First-principles data

- Cs2FeO5SF (P21/m, no. 11): r²SCAN+U total magnetic moment per atom 0.00 μB per atom
- VNbCrO6 (P-421m, no. 113): r²SCAN+U crystallographic density D_x 5.12 g/cc, E_compound − E_competing phases 8 meV per atom